CaGe (space group Cmcm) by DFT (LDA) (remark: without LO-TO splitting) => highest zone-center phonon frequency 226 cm-1
monoclinic Sn2InCu6Rh3 (space group No. 12) by DFT-HSE06 => density of states within about 0.4 eV of the Fermi level 0.324 states/eV per atom